the aqueous cleavage of the Si-F bond of Si(OH)F2-F by water (3 further explicit waters, in pure water, associative path) was studied in r2SCAN-D4/SMD//B3LYP-D4 (remark: this method missed its lab check), where its G_rel of the reactant complex (RC) at 25 °C, with the infinitely separated reactants set to zero equals 3.6 kJ mol⁻¹, its G_rel of the 1st TS (forming Si–O bond, 25 °C, zero at separated reactants) equals 18.7 kJ mol⁻¹, its relative free energy ΔG of the adduct IM1 at 25 °C (separated reactants taken as zero) equals 0.2 kJ mol⁻¹, its relative free energy at 25 °C of the adduct formed as the second intermediate, with the sum of the isolated reactants set to zero equals 0.5 kJ mol⁻¹, its Gibbs energy ΔG of the Si–F bond-breaking transition state TS3 at 25 °C referenced to infinitely separated reactants equals 24.9 kJ mol⁻¹ and its G(product complex) − G(separated reactants) at 25 °C equals 2.8 kJ mol⁻¹.